Ga3SeTe2 (space group Cmcm), temperature: 900, bands: hse06, carriers: electrons, doping: 19; phonons at Γ and the response to a field (r2SCAN+rVV10); relative permittivity ε_r (static, AMSET input): 9.7; effective polar-optical-phonon (POP) energy: 27 meV
AuCu2Se4V (space group P-42c); phonons at Γ and the response to a field (r2SCAN); relative permittivity ε_r (static, AMSET input): 8.7; effective polar-optical-phonon (POP) energy: 18 meV
Fe2SiTi (space group Fm-3m), temperature: 900, bands: hse06, carriers: holes, doping: 19; phonons at Γ and the response to a field (r2SCAN); relative permittivity ε_r (static, AMSET input): 49.1; effective polar-optical-phonon (POP) energy: 55 meV
AlSbTeZn (space group R3m); phonons at Γ and the response to a field (r2SCAN+rVV10); relative permittivity ε_r (static, AMSET input): 11.1; effective polar-optical-phonon (POP) energy: 28 meV
α-trizinc diphosphide (space group P42/nmc), temperature: 900, bands: hse06, carriers: holes, doping: 19; phonons at Γ and the response to a field (r2SCAN); relative permittivity ε_r (static, AMSET input): 43.9; effective polar-optical-phonon (POP) energy: 18 meV
CoSiTa (space group F-43m), temperature: 600, bands: hse06, carriers: holes, doping: 19; phonons at Γ and the response to a field (r2SCAN); relative permittivity ε_r (static, AMSET input): 27.4; effective polar-optical-phonon (POP) energy: 45 meV
ordered Mg0.5Cd0.5Sb2 (space group C2221); phonons at Γ and the response to a field (r2SCAN+rVV10); relative permittivity ε_r (static, AMSET input): 22.3; effective polar-optical-phonon (POP) energy: 16 meV
Ga6LiSi (space group R-3m), temperature: 900, bands: hse06, carriers: electrons, doping: 19; phonons at Γ and the response to a field (r2SCAN+rVV10); relative permittivity ε_r (static, AMSET input): 24.3; effective polar-optical-phonon (POP) energy: 22 meV
Hg2GeTe4 (space group I-4), temperature: 600, bands: hse06, carriers: electrons, doping: 19; phonons at Γ and the response to a field (r2SCAN+rVV10); relative permittivity ε_r (static, AMSET input): 19.0; effective polar-optical-phonon (POP) energy: 12 meV
As2Mg2Se3Te2 (space group P-3m1), temperature: 600, carriers: electrons, doping: 19; phonons at Γ and the response to a field (r2SCAN+rVV10); relative permittivity ε_r (static, AMSET input): 76.0; effective polar-optical-phonon (POP) energy: 25 meV
ordered Sn0.5Ge0.5Te (space group P63mc); phonons at Γ and the response to a field (r2SCAN); relative permittivity ε_r (static, AMSET input): 24.3; effective polar-optical-phonon (POP) energy: 20 meV
AlGa18InN20 (space group Pmm2), temperature: 300, bands: hse06, carriers: holes, doping: 19; phonons at Γ and the response to a field (r2SCAN); relative permittivity ε_r (static, AMSET input): 10.0; effective polar-optical-phonon (POP) energy: 89 meV
LaCo4Sn3Sb9 (space group R3); phonons at Γ and the response to a field (r2SCAN+rVV10); relative permittivity ε_r (static, AMSET input): 55.3; effective polar-optical-phonon (POP) energy: 16 meV
AgSe (space group Pa-3), temperature: 300, bands: hse06, carriers: holes, doping: 19; phonons at Γ and the response to a field (r2SCAN); relative permittivity ε_r (static, AMSET input): 10.5; effective polar-optical-phonon (POP) energy: 12 meV
BiO4Y (space group P2/c); phonons at Γ and the response to a field (r2SCAN); relative permittivity ε_r (static, AMSET input): 24.9; effective polar-optical-phonon (POP) energy: 48 meV
Cd2SbAs (space group P212121), temperature: 600, bands: hse06, carriers: electrons, doping: 19; phonons at Γ and the response to a field (r2SCAN+rVV10); relative permittivity ε_r (static, AMSET input): 30.3; effective polar-optical-phonon (POP) energy: 11 meV
As2Ba4Pd (space group Cc); phonons at Γ and the response to a field (r2SCAN+rVV10); relative permittivity ε_r (static, AMSET input): 26.1; effective polar-optical-phonon (POP) energy: 16 meV
Ag6LiNaNi2O12Pd2 (space group R3), temperature: 600, bands: hse06, carriers: electrons, doping: 19; phonons at Γ and the response to a field (r2SCAN+U); relative permittivity ε_r (static, AMSET input): 14.0; effective polar-optical-phonon (POP) energy: 43 meV
BiRhSe (space group Pbca), temperature: 600, bands: hse06, carriers: electrons, doping: 19; phonons at Γ and the response to a field (r2SCAN+rVV10); relative permittivity ε_r (static, AMSET input): 34.2; effective polar-optical-phonon (POP) energy: 18 meV
AgCuSiTe3 (space group Cc), temperature: 600, bands: hse06, carriers: holes, doping: 19; phonons at Γ and the response to a field (r2SCAN+rVV10); relative permittivity ε_r (static, AMSET input): 14.7; effective polar-optical-phonon (POP) energy: 23 meV
CdCuScTe4Tl2 (space group P3m1), temperature: 600, bands: hse06, carriers: holes, doping: 19; phonons at Γ and the response to a field (r2SCAN); relative permittivity ε_r (static, AMSET input): 22.5; effective polar-optical-phonon (POP) energy: 14 meV
Ag6Ge4P12SSi6 (space group I-43m), temperature: 900, bands: hse06, carriers: holes, doping: 19; phonons at Γ and the response to a field (r2SCAN); relative permittivity ε_r (static, AMSET input): 16.8; effective polar-optical-phonon (POP) energy: 9 meV
BiGa2KNaSb7 (space group Pmn21), temperature: 600, bands: hse06, carriers: electrons, doping: 19; phonons at Γ and the response to a field (r2SCAN); relative permittivity ε_r (static, AMSET input): 18.7; effective polar-optical-phonon (POP) energy: 10 meV
As4Sn3 (space group P-43m), temperature: 900, bands: hse06, carriers: holes, doping: 19; phonons at Γ and the response to a field (r2SCAN+rVV10); relative permittivity ε_r (static, AMSET input): 17.2; effective polar-optical-phonon (POP) energy: 25 meV
AgBa2Bi (space group Fm-3m), temperature: 300, bands: hse06, carriers: holes, doping: 19; phonons at Γ and the response to a field (r2SCAN+rVV10); relative permittivity ε_r (static, AMSET input): 38.2; effective polar-optical-phonon (POP) energy: 12 meV
AsHgP (space group Pna21), temperature: 900, bands: hse06, carriers: electrons, doping: 19; phonons at Γ and the response to a field (r2SCAN); relative permittivity ε_r (static, AMSET input): 18.1; effective polar-optical-phonon (POP) energy: 9 meV
half-Heusler BiNiY (space group F-43m), temperature: 300, bands: hse06, carriers: holes, doping: 19; phonons at Γ and the response to a field (r2SCAN); relative permittivity ε_r (static, AMSET input): 22.5; effective polar-optical-phonon (POP) energy: 23 meV
InSe (space group Pnnm), temperature: 600, bands: hse06, carriers: electrons, doping: 19; phonons at Γ and the response to a field (r2SCAN+rVV10); relative permittivity ε_r (static, AMSET input): 18.3; effective polar-optical-phonon (POP) energy: 22 meV
BaS3Sn (space group Pnma), temperature: 900, bands: hse06, carriers: holes, doping: 19; phonons at Γ and the response to a field (r2SCAN); relative permittivity ε_r (static, AMSET input): 16.3; effective polar-optical-phonon (POP) energy: 30 meV
CuGaHgTe4Zn (space group I-4), temperature: 600, bands: hse06, carriers: holes, doping: 19; phonons at Γ and the response to a field (r2SCAN); relative permittivity ε_r (static, AMSET input): 15.0; effective polar-optical-phonon (POP) energy: 14 meV
CaLa2C6 (space group P21/c), temperature: 900, bands: hse06, carriers: electrons, doping: 19; phonons at Γ and the response to a field (r2SCAN); relative permittivity ε_r (static, AMSET input): 30.9; effective polar-optical-phonon (POP) energy: 34 meV
magnesium ditelluride (space group Pnnm), temperature: 900, bands: hse06, carriers: electrons, doping: 19; phonons at Γ and the response to a field (r2SCAN); relative permittivity ε_r (static, AMSET input): 12.4; effective polar-optical-phonon (POP) energy: 30 meV